Simulation summary

Crystal, Space group, System, Method, Result
Pt4SiGe3, R3, on the lattice of Co4SiGe3, PBE, mean distance to the closest neighbouring atom 2.381 angstrom; avg. NN distance at the Pt site (13 neighbors) 2.643 angstrom
trigonal ordered PtS0.5Se1.5, P3m1, "uniaxial [11-20] strain of +2.4%, laterally clamped", PBE+D3(BJ), mean distance to the closest neighbouring atom 2.488 angstrom; shortest Pt–neighbor distance in the first coordination shell 2.441 angstrom; maximum first-shell bond length around platinum 2.534 angstrom
tetragonal Ag2 O4 Zn1, I41/amd, fixed Cu2ZnO4 cell, PBEsol, mean distance to the closest neighbouring atom 1.919 angstrom; avg. NN distance at the Ag site (4 neighbors) 1.965 angstrom
orthorhombic ordered Zr0.25Ti1.75N, Amm2, "uniaxial [001] strain of -3%, laterally clamped", PBE, mean distance to the closest neighbouring atom 2.053 angstrom; shortest Ti–neighbor distance in the first coordination shell 1.987 angstrom; maximum first-shell bond length around titanium 2.113 angstrom
PbZrNSb, P3m1, on the lattice of PbZrNAs, PBE, mean distance to the closest neighbouring atom 2.424 angstrom; d_avg (Sb site to first-shell neighbours) 2.899 angstrom
tetragonal Ge1 S2 Zn1, P4mm, fixed ZnSnS2 cell, rev-vdW-DF2, mean distance to the closest neighbouring atom 2.468 angstrom; avg. NN distance at the Ge site (4 neighbors) 2.639 angstrom
SrSnS3, R3m, on the lattice of SrGeS3, rev-vdW-DF2, mean distance to the closest neighbouring atom 2.701 angstrom; avg. NN distance at the Sn site (6 neighbors) 2.691 angstrom
trigonal C1 Ge3, P3m1, fixed Si3C cell, PBEsol, mean distance to the closest neighbouring atom 2.034 angstrom; d_avg (Ge site to first-shell neighbours) 2.133 angstrom
trigonal ordered Sc0.5In0.5N, P3m1, "(0001) biaxial strain, ε∥ = +1.5%, ε⊥ = 0", PBEsol, mean distance to the closest neighbouring atom 2.130 angstrom; shortest N–neighbor distance in the first coordination shell 2.107 angstrom; maximum first-shell bond length around nitrogen 2.196 angstrom
rhombohedral C1 Hf3 N4 Nb2, R-3m, +3.6% shear deformation between [1-100] and [0001], PBEsol, mean distance to the closest neighbouring atom 2.189 angstrom; shortest N–neighbor distance in the first coordination shell 2.190 angstrom; maximum first-shell bond length around nitrogen 2.302 angstrom
La2Ag3Au3Al4, Amm2, on the lattice of La2Ag3Cu3Al4, PBE, mean distance to the closest neighbouring atom 2.725 angstrom; d_avg (Au site to first-shell neighbours) 2.728 angstrom
α-B, -, "(10-10) biaxial strain, ε∥ = -2.4%, ε⊥ = 0", PBEsol, mean distance to the closest neighbouring atom 1.694 angstrom; shortest B–neighbor distance in the first coordination shell 1.630 angstrom; maximum first-shell bond length around boron 1.973 angstrom